monoclinic ZrO2 in P21/c, In on Zr's site, charge 0, spin 1/2, about C1 symmetry, nucleus: Zr with 7 O at 2.09 to 2.20 Å, 2.09 Å from the atom with the most spin
functional: HSE06
remark: a lower, rearranged state exists
⁹¹Zr quadrupole coupling constant C_Q: -35.3 MHz
quadrupole asymmetry parameter: 0.47
net unpaired spin inside the atomic Voronoi polyhedron: -0.019 electrons
s-orbital spin population in the atom's PAW sphere: -0.003 electrons
net p-electron spin within the atom's projector augmented-wave sphere: -0.001 electrons
atomic d spin population ρ_d (PAW sphere): -0.015 electrons